DFT results

Task: estimate the HSE06 result for Cu on Ga's site in β-Ga2O3 (C2/m) (charge 0, spin 1, on the Ga site with 6 O at a mean 2.00 Å, about Cs symmetry, nucleus: Ga with 6 O at 1.94 to 2.08 Å, 3.04 Å from the atom with the most spin, mean of 2 alike) (remark: the isotropic part lacks core polarization).
Answer: ⁶⁹Ga A-tensor eigenvalue of least magnitude -16.1 MHz, ⁶⁹Ga A-tensor eigenvalue of intermediate magnitude -17.0 MHz and principal value of A(⁶⁹Ga) with the greatest magnitude -17.7 MHz

Task: estimate the HSE06 result for a gallium–nitrogen divacancy (Va_Ga–Va_N) in wurtzite gallium(III) nitride (charge -1, spin 1/2, about C1 symmetry, nucleus: Ga with 4 N at 1.92 to 1.96 Å, 1.92 Å from the atom with the most spin, the higher in isotropic coupling's size of 2 such) (remark: the isotropic part lacks core polarization).
Answer: ⁶⁹Ga A-tensor eigenvalue of least magnitude -99.2 MHz, ⁶⁹Ga A-tensor eigenvalue of intermediate magnitude -102 MHz and principal value of A(⁶⁹Ga) with the greatest magnitude -103 MHz